First-principles data

Q: What does r2SCAN give for Pd on In's site in zinc-blende InP (F-43m) (net spin 2 μB at charge +1 and 3 μB at charge 0) (remark: the same atoms are lower as another defect; the spin is unsure; such values missed their lab check)?
A: The relaxation energy (charge +1, from the geometry of charge 0) is 0.07 eV, the Huang Rhys factor (charge +1, from the geometry of charge 0) is 4.0, the effective phonon energy (charge +1, along the +1/0 configuration coordinate) is 12 meV, the relaxation energy (charge 0, from the geometry of charge +1) is 0.08 eV, the Huang Rhys factor (charge 0, from the geometry of charge +1) is 4.5 and the effective phonon energy (charge 0, along the +1/0 configuration coordinate) is 14 meV.

Task: estimate the HISS result for a phosphorus–oxygen defect pair (P<sub>Si</sub>–O<sub>i</sub>) in quartz (O<sub>2</sub>Si) (P3<sub>2</sub>21) (net spin 1 μB at charge 0 and 0 μB at charge -1, in a metastable form at charge -1) (remark: such values missed their lab check).
Answer: relaxation energy (charge 0, from the geometry of charge -1) 1.68 eV, Huang Rhys factor (charge 0, from the geometry of charge -1) 37, effective phonon energy (charge 0, along the 0/-1 configuration coordinate) 39 meV, relaxation energy (charge -1, from the geometry of charge 0) 1.76 eV, Huang Rhys factor (charge -1, from the geometry of charge 0) 38 and effective phonon energy (charge -1, along the 0/-1 configuration coordinate) 40 meV

Task: estimate the r2SCAN result for iron at an interstitial site in monoclinic HfO<sub>2</sub> (net spin 3 μB at charge +1 and 2 μB at charge 0) (remark: such values missed their lab check).
Answer: relaxation energy (charge +1, from the geometry of charge 0) 0.88 eV and relaxation energy (charge 0, from the geometry of charge +1) 1.04 eV

Q: What does DD-r2SCAN give for chlorine substituting for oxygen in monoclinic O<sub>2</sub>Zr (P2<sub>1</sub>/c) (on the O site with 3 Zr neighbours at a mean 2.09 Å, net spin 1 μB at charge 0 and 0 μB at charge -1) (remark: a lower electronic state was found; such values missed their lab check)?
A: The relaxation energy (charge 0, from the geometry of charge -1) is 0.65 eV, the Huang Rhys factor (charge 0, from the geometry of charge -1) is 13, the effective phonon energy (charge 0, along the 0/-1 configuration coordinate) is 40 meV, the relaxation energy (charge -1, from the geometry of charge 0) is 0.50 eV, the Huang Rhys factor (charge -1, from the geometry of charge 0) is 9.5 and the effective phonon energy (charge -1, along the 0/-1 configuration coordinate) is 37 meV.

Q: What does HSE06 give for a native aluminum interstitial in wurtzite AlN (P6<sub>3</sub>mc) (net spin 0 μB at charge +1 and 1 μB at charge 0) (remark: such values missed their lab check)?
A: The relaxation energy (charge +1, from the geometry of charge 0) is 0.97 eV, the Huang Rhys factor (charge +1, from the geometry of charge 0) is 25, the effective phonon energy (charge +1, along the +1/0 configuration coordinate) is 34 meV, the relaxation energy (charge 0, from the geometry of charge +1) is 0.88 eV, the Huang Rhys factor (charge 0, from the geometry of charge +1) is 20 and the effective phonon energy (charge 0, along the +1/0 configuration coordinate) is 38 meV.

Task: estimate the HISS result for Rh on Ga's site in zinc-blende GaAs (F-43m) (net spin 1 μB at charge +1 and 2 μB at charge 0) (remark: the spin is unsure; such values missed their lab check).
Answer: relaxation energy (charge +1, from the geometry of charge 0) 0.16 eV, Huang Rhys factor (charge +1, from the geometry of charge 0) 11, effective phonon energy (charge +1, along the +1/0 configuration coordinate) 14 meV, relaxation energy (charge 0, from the geometry of charge +1) 0.17 eV, Huang Rhys factor (charge 0, from the geometry of charge +1) 11 and effective phonon energy (charge 0, along the +1/0 configuration coordinate) 15 meV

Task: estimate the DD-RSH-CAM result for manganese substituting for silicon in zinc-blende GeSi (F-43m) (remark: may be too deep; unreliable, as a larger cell changes the relaxation energy greatly; this method missed its lab check on levels).
Answer: relaxation energy (electron capture at charge 0) 0.11 eV

Task: estimate the HISS result for arsenic substituting for gallium in beta-Ga<sub>2</sub>O<sub>3</sub> (on the Ga site with 6 O neighbours at a mean 2.00 Å, net spin 1 μB at charge +1 and 0 μB at charge 0, in a metastable form at charge +1) (remark: one charge is never the lowest (negative U); such values missed their lab check).
Answer: relaxation energy (charge +1, from the geometry of charge 0) 1.46 eV, Huang Rhys factor (charge +1, from the geometry of charge 0) 35, effective phonon energy (charge +1, along the +1/0 configuration coordinate) 37 meV, relaxation energy (charge 0, from the geometry of charge +1) 1.51 eV, Huang Rhys factor (charge 0, from the geometry of charge +1) 42 and effective phonon energy (charge 0, along the +1/0 configuration coordinate) 32 meV

Q: What does DD-r2SCAN give for tungsten at an interstitial site in alpha-Al<sub>2</sub>O<sub>3</sub> (net spin 1 μB at charge +5 and 0 μB at charge +4) (remark: one charge is never the lowest (negative U); the same atoms are lower as another defect; it has rearranged away from the named sites; a lower electronic state was found; an unsure charge correction; such values missed their lab check)?
A: The relaxation energy (charge +5, from the geometry of charge +4) is 2.07 eV and the relaxation energy (charge +4, from the geometry of charge +5) is 1.69 eV.

Q: What does HSE06 give for a germanium–chlorine defect pair (Ge<sub>Si</sub>–Cl<sub>i</sub>) in diamond cubic Si (Fd-3m) (net spin 0 μB at charge +1 and 1 μB at charge 0) (remark: the pair isn't bound at some charges; depends on the cell's size; such values missed their lab check)?
A: The relaxation energy (charge +1, from the geometry of charge 0) is 0.09 eV, the Huang Rhys factor (charge +1, from the geometry of charge 0) is 3.8, the effective phonon energy (charge +1, along the +1/0 configuration coordinate) is 24 meV, the relaxation energy (charge 0, from the geometry of charge +1) is 0.02 eV, the Huang Rhys factor (charge 0, from the geometry of charge +1) is 2.0 and the effective phonon energy (charge 0, along the +1/0 configuration coordinate) is 11 meV.

Task: estimate the HSE06 result for copper substituting for aluminum in rhombohedral AlLaO<sub>3</sub> (R-3c) (net spin 1 μB at charge +1 and 2 μB at charge 0) (remark: from an extrapolated curve; such values missed their lab check).
Answer: relaxation energy (charge +1, from the geometry of charge 0) 0.74 eV and Huang Rhys factor (charge +1, from the geometry of charge 0) 17

Task: estimate the HISS result for antimony substituting for silicon in sinoite (N<sub>2</sub>OSi<sub>2</sub>) (net spin 1 μB at charge -2 and 0 μB at charge -3, in a metastable form at charge -3) (remark: one charge is never the lowest (negative U); the same atoms are lower as another defect; such values missed their lab check).
Answer: relaxation energy (charge -2, from the geometry of charge -3) 1.38 eV, Huang Rhys factor (charge -2, from the geometry of charge -3) 34, effective phonon energy (charge -2, along the -2/-3 configuration coordinate) 35 meV, relaxation energy (charge -3, from the geometry of charge -2) 1.46 eV, Huang Rhys factor (charge -3, from the geometry of charge -2) 39 and effective phonon energy (charge -3, along the -2/-3 configuration coordinate) 33 meV

Task: estimate the HSE06 result for Zn on Ti's site in anatase TiO2 (I41/amd) (net spin 1 μB at charge -1 and 0 μB at charge -2) (remark: one charge is never the lowest (negative U); from an extrapolated curve; such values missed their lab check).
Answer: relaxation energy (charge -1, from the geometry of charge -2) 1.30 eV and Huang Rhys factor (charge -1, from the geometry of charge -2) 31

Task: estimate the HISS result for a copper–vacancy defect pair (Cu<sub>Zn</sub>–V<sub>Zn</sub>) in B4 OZn (net spin 2 μB at charge -1 and 1 μB at charge -2, in a metastable form at charge -1) (remark: such values missed their lab check).
Answer: relaxation energy (charge -1, from the geometry of charge -2) 0.80 eV, Huang Rhys factor (charge -1, from the geometry of charge -2) 30, effective phonon energy (charge -1, along the -1/-2 configuration coordinate) 22 meV, relaxation energy (charge -2, from the geometry of charge -1) 1.06 eV, Huang Rhys factor (charge -2, from the geometry of charge -1) 33 and effective phonon energy (charge -2, along the -1/-2 configuration coordinate) 29 meV

Q: What does r2SCAN give for a fluorine–germanium defect pair (F<sub>N</sub>–Ge<sub>Ga</sub>) in hexagonal GaN (net spin 0 μB at charge +3 and 1 μB at charge +2) (remark: one charge is never the lowest (negative U); the pair isn't bound at some charges; from an extrapolated curve; such values missed their lab check)?
A: The relaxation energy (charge +2, from the geometry of charge +3) is 1.56 eV.

Q: What does r2SCAN give for a vacancy–hydrogen defect pair (V<sub>Si</sub>–H<sub>i</sub>) in beta-N<sub>4</sub>Si<sub>3</sub> (net spin 0 μB at charge -1 and 1 μB at charge -2, in a metastable form at charge -1) (remark: a lower electronic state was found; one charge is never the lowest (negative U); such values missed their lab check)?
A: The relaxation energy (charge -1, from the geometry of charge -2) is 0.29 eV, the Huang Rhys factor (charge -1, from the geometry of charge -2) is 3.0, the effective phonon energy (charge -1, along the -1/-2 configuration coordinate) is 58 meV, the relaxation energy (charge -2, from the geometry of charge -1) is 0.28 eV, the Huang Rhys factor (charge -2, from the geometry of charge -1) is 2.9 and the effective phonon energy (charge -2, along the -1/-2 configuration coordinate) is 59 meV.

Q: What does r2SCAN give for rhenium substituting for tungsten in 2H-Se<sub>2</sub>W (P6<sub>3</sub>/mmc) (net spin 0 μB at charge +1 and 1 μB at charge 0) (remark: from an extrapolated curve; such values missed their lab check)?
A: The relaxation energy (charge 0, from the geometry of charge +1) is 0.14 eV and the Huang Rhys factor (charge 0, from the geometry of charge +1) is 11.

Task: estimate the HISS result for Au on In's site in bixbyite In2O3 (Ia-3) (on the In site with 6 O neighbours at a mean 2.18 Å, net spin 0 μB at charge +2 and 1 μB at charge +1) (remark: one charge is never the lowest (negative U); such values missed their lab check).
Answer: relaxation energy (charge +2, from the geometry of charge +1) 1.48 eV, Huang Rhys factor (charge +2, from the geometry of charge +1) 27, effective phonon energy (charge +2, along the +2/+1 configuration coordinate) 52 meV, relaxation energy (charge +1, from the geometry of charge +2) 1.47 eV, Huang Rhys factor (charge +1, from the geometry of charge +2) 35 and effective phonon energy (charge +1, along the +2/+1 configuration coordinate) 39 meV

Task: estimate the r2SCAN result for gold substituting for cadmium in cubic CdTe (net spin 1 μB at charge 0 and 0 μB at charge -1) (remark: such values missed their lab check).
Answer: relaxation energy (charge 0, from the geometry of charge -1) 0.09 eV, Huang Rhys factor (charge 0, from the geometry of charge -1) 9.7, effective phonon energy (charge 0, along the 0/-1 configuration coordinate) 6 meV, relaxation energy (charge -1, from the geometry of charge 0) 0.10 eV, Huang Rhys factor (charge -1, from the geometry of charge 0) 11 and effective phonon energy (charge -1, along the 0/-1 configuration coordinate) 7 meV

Q: What does r2SCAN give for a vacancy on the magnesium sublattice in rock-salt MgO (net spin 1 μB at charge -1 and 0 μB at charge -2) (remark: less sure for a partly filled level; from an extrapolated curve; such values missed their lab check)?
A: The relaxation energy (charge -1, from the geometry of charge -2) is 0.53 eV and the Huang Rhys factor (charge -1, from the geometry of charge -2) is 6.6.

Task: estimate the DD-r2SCAN result for a vacancy of Ge in α-quartz GeO2 (P3121) (net spin 0 μB at charge 0 and 1 μB at charge -1, in a metastable form at charge 0) (remark: a lower electronic state was found; it has rearranged away from the named sites; one charge is never the lowest (negative U); from an extrapolated curve; such values missed their lab check).
Answer: relaxation energy (charge -1, from the geometry of charge 0) 5.36 eV

Task: estimate the HISS result for titanium substituting for gallium in zinc-blende GaSb (F-43m) (net spin 1 μB at charge 0 and 2 μB at charge -1) (remark: such values missed their lab check).
Answer: relaxation energy (charge 0, from the geometry of charge -1) 0.07 eV, Huang Rhys factor (charge 0, from the geometry of charge -1) 4.6, effective phonon energy (charge 0, along the 0/-1 configuration coordinate) 14 meV, relaxation energy (charge -1, from the geometry of charge 0) 0.07 eV, Huang Rhys factor (charge -1, from the geometry of charge 0) 4.6 and effective phonon energy (charge -1, along the 0/-1 configuration coordinate) 14 meV

Q: What does HSE06 give for lithium substituting for beryllium in wurtzite BeO (net spin 1 μB at charge 0 and 0 μB at charge -1) (remark: from an extrapolated curve; such values missed their lab check)?
A: The relaxation energy (charge 0, from the geometry of charge -1) is 1.00 eV and the Huang Rhys factor (charge 0, from the geometry of charge -1) is 11.

Task: estimate the HISS result for gold substituting for hafnium in HfO<sub>4</sub>Zr (Pc) (net spin 0 μB at charge +1 and 1 μB at charge 0) (remark: such values missed their lab check).
Answer: relaxation energy (charge +1, from the geometry of charge 0) 1.66 eV, Huang Rhys factor (charge +1, from the geometry of charge 0) 42, effective phonon energy (charge +1, along the +1/0 configuration coordinate) 35 meV, relaxation energy (charge 0, from the geometry of charge +1) 1.91 eV, Huang Rhys factor (charge 0, from the geometry of charge +1) 65 and effective phonon energy (charge 0, along the +1/0 configuration coordinate) 26 meV